Calculated properties

Q: What does DFT-HSE06 give for Ru substituting for Ta in β-Li3TaO4 (C2/c) (1 in 4) (remark: doubtful: differences from other cells or methods may come from unequal k-meshes, smearings or other settings)?
A: The largest local spin magnetic moment μ$_{spin}$ is 1.734 Bohr magnetons.

Task: estimate the v2-sregTM result for Cl$_\text{C}$ (site 3 of 3) in CrZrTaC$_{3}$ (Imm2, no. 44) (1 in every 15 substituted).
Answer: mean density of states in a window of roughly ±0.4 eV centred on E$_{F}$ 0.305 states/eV per atom, spin polarisation in the vicinity of the Fermi level 9.23 %, total magnetic moment per cell 8.715 Bohr magnetons and largest local spin magnetic moment μ$_{spin}$ 2.228 Bohr magnetons

Q: What does r²SCAN+rVV10 give for the (100) facet of YBiV$_{2}$O$_{8}$ (I$\bar{4}$m2, no. 119) (t$_{film}$ = 10.8 Å)?
A: The γ$_{surf}$ is 0.65 J m-2.

Q: What does DFT-r2SCAN give for Ta$_{5}$Nb$_{3}$N$_{12}$ (Pm, no. 6)?
A: The average distance from Ta to its 7 nearest neighbors is 2.162 Å and the average distance from Nb to its 7 nearest neighbors is 2.201 Å.

Task: estimate the DFT (LDA) result for Sn$_\text{Al}$ in Y$_{3}$AlN (Pm$\bar{3}$m, no. 221) (1 in every 8 substituted) (remark: doubtful: it includes the strain energy of another functional's geometry).
Answer: energy of substitution -1.13 eV

Task: estimate the r²SCAN+D3(BJ) result for N$_\text{C}$ in Ta$_{2}$CSeTe (P3m1, no. 156) (1 in every 7 substituted).
Answer: length of lattice vector a 3.366 Å, cell parameter along the c axis 9.305 Å, mean dopant–neighbour distance over the 6 closest atoms 2.257 Å and ΔV$_{atom}$/V$_{atom}$ -0.143 %

Q: What does DFT-PBEsol give for V$_\text{Al}^{×}$ in MoCuAl$_{2}$ (Cmmm, no. 65) (32-atom supercell, elemental reference states)?
A: The E$_{f}$ is 2.74 eV.

Task: estimate the DFT-r2SCAN result for Te$_\text{Se}$ in MgAl$_{2}$Se$_{4}$ (I$\bar{4}$2m, no. 121) (1 in every 20 substituted).
Answer: energy of substitution 0.92 eV

Q: What does DFT-HSE06 give for Pb$_\text{Sn}$ in a sheet of HfSnPtSe$_{6}$ (1 in every 4 substituted)?
A: The electron affinity (EA) is 5.24 eV.

Task: estimate the DFT-r2SCAN result for TiWB$_{2}$ (Amm2, no. 38) (remark: doubtful: it includes the strain energy of another functional's geometry).
Answer: formation energy -0.82 eV atom⁻¹

Task: estimate the DFT-PBEsol result for the (100) surface of UAs2 (P4/nmm) (7.8 Å film).
Answer: mean density of states in a window of roughly ±0.2 eV centred on E$_{F}$ 1.765 states/eV per atom, spin polarisation in the vicinity of the Fermi level 82.32 % and largest local spin magnetic moment μ$_{spin}$ 1.383 Bohr magnetons

Task: estimate the mTASK result for V$_\text{Ga}^{×}$ in CaIrGaAl (R3m, no. 160) (52 atoms/cell).
Answer: mean density of states in a window of roughly ±0.4 eV centred on E$_{F}$ 0.342 states/eV per atom

Task: estimate the PBEsol+D3(BJ) result for H$_\text{i}^{×}$ in Al$_{5}$P$_{2}$Sb$_{3}$ (Imm2, no. 44) (30-atom supercell, elemental reference states) (remark: doubtful: it includes the strain energy of another functional's geometry).
Answer: E$_{f}$ 0.95 eV

Task: estimate the DFT-PBEsol result for As$_\text{Zn}$ in zinc telluride (P6$_{4}$22, no. 181) (1 in every 12 substituted) (remark: doubtful: the moment doesn't fit the electron count, so bands are partly filled on this k-mesh).
Answer: total magnetic moment per cell 0.778 Bohr magnetons and largest local spin magnetic moment μ$_{spin}$ 0.257 Bohr magnetons

Q: What does DFT-r2SCAN give for N$_\text{i}^{×}$ in RhCo$_{6}$Ni$_{2}$Al$_{3}$ (Fmmm, no. 69) (36 atoms/cell) (remark: doubtful: the cells may differ in a second way, such as a distortion that only some of them made, so their differences needn't come from the stated change)?
A: The maximum change in position of a host atom is 0.261 Å.

Q: What does DFT-r2SCAN give for Sr$_{2}$ZrTaO$_{6}$ (P$\bar{1}$, no. 2)?
A: The length of lattice vector a is 5.745 Å, the length of lattice vector b is 5.749 Å and the cell parameter along the c axis is 5.755 Å.

Q: What does DFT-r2SCAN give for Cs$_{2}$AgBi (Cmcm, no. 63)?
A: The average volume per atom is 44.5 Å3/atom.

Q: What does DFT-r2SCAN give for La$_\text{Al}^{×}$ (5-fold site) in La$_{2}$Pt$_{4}$Al$_{3}$Si (P$\bar{4}$m2, no. 115) (30 atoms/cell)?
A: The mean density of states in a window of roughly ±0.4 eV centred on E$_{F}$ is 0.507 states/eV per atom.

Task: estimate the PET-OMAD-S (machine-learned potential) result for BaAg$_{5}$Zn$_{2}$ (Immm, no. 71).
Answer: G$_{Hill}$ 19.22 GPa, Young's modulus (Voigt–Reuss–Hill average) 52.48 GPa, Poisson's ratio (Hill) 0.365, polycrystalline longitudinal sound velocity 3.304 km s⁻¹, S-wave velocity of the polycrystalline material 1.521 km s⁻¹ and elastic Debye temperature θ$_{D}$ 187.4 K

Task: estimate the DFT-HSE06 result for the (100) facet of Ca$_{6}$AuAg (I4/mmm, no. 139) (t$_{film}$ = 13.0 Å).
Answer: computed bandgap energy 0.00 eV

Task: estimate the DFT-HSE06 result for the (100) surface of K2CuVSe4 (Fddd) (4.2 Å film).
Answer: electron affinity (EA) 3.54 eV

Task: estimate the DFT-r2SCAN result for P$_\text{In}^{×}$ in InGa$_{2}$P$_{3}$ (P2, no. 3) (24 atoms/cell).
Answer: mean radial displacement of the defect's first coordination shell (positive outward) -0.108 Å and maximum change in position of a host atom 0.220 Å

Q: What does MS-PBEl give for Zr$_{6}$MnIn$_{2}$ (P$\bar{6}$2m, no. 189)?
A: The mean density of states in a window of roughly ±0.4 eV centred on E$_{F}$ is 1.093 states/eV per atom.

Q: What does DFT-r2SCAN give for W$_\text{Nb}$ in NbMoRu$_{6}$ (P4/mmm, no. 123) (1 in every 4 substituted)?
A: The mean density of states in a window of roughly ±0.4 eV centred on E$_{F}$ is 0.961 states/eV per atom.

Task: estimate the DFT-r2SCAN result for SrMg$_{2}$F$_{6}$ (P$\bar{3}$1m, no. 162).
Answer: average electron effective mass 0.54 m_e

Q: What does DFT-PBEsol give for Nb$_\text{In}$ in chalcopyrite copper indium sulfide (1 in every 8 substituted)?
A: The total magnetic moment per cell is 1.921 Bohr magnetons and the largest local spin magnetic moment μ$_{spin}$ is 1.013 Bohr magnetons.

Q: What does DFT-HSE06 give for Bi$_\text{Mn}$ in manganese aluminum (P4/mmm, no. 123) (x_Bi = 6.25%)?
A: The mean density of states in a window of roughly ±0.4 eV centred on E$_{F}$ is 0.391 states/eV per atom, the spin polarisation in the vicinity of the Fermi level is -24.13 %, the total magnetic moment per cell is 56.3 Bohr magnetons and the largest local spin magnetic moment μ$_{spin}$ is 4.169 Bohr magnetons.

Q: What does DFT-HSE06 give for the (010) surface of Ti4CoAl3 (Cm) (7.5 Å film)?
A: The computed bandgap energy is 0.00 eV.

Task: estimate the TM result for Ca$_\text{Ir}^{×}$ in CaIrCoSi$_{2}$ (I$\bar{4}$m2, no. 119) (25-atom supercell, elemental reference states) (remark: doubtful: it includes the strain energy of another functional's geometry).
Answer: E$_{f}$ 4.55 eV

Task: estimate the MACE-MPA-0 (machine-learned potential) result for the (11$\bar{2}$0) facet of MgPtO$_{3}$ (R3c, no. 161) (t$_{film}$ = 7.7 Å).
Answer: γ$_{surf}$ 1.52 J m-2

Q: What does SevenNet-0 (machine-learned potential) give for Pd$_\text{Ti}$ in tetragonal strontium titanate (1 in every 8 substituted)?
A: The energy of substitution is 8.64 eV.

Task: estimate the r²SCAN+rVV10+SOC result for the (001) facet of lanthanum diselenide (P2$_{1}$/c, no. 14) (t$_{film}$ = 8.4 Å) (remark: doubtful: it includes the strain energy of another functional's geometry).
Answer: γ$_{surf}$ 0.85 J m-2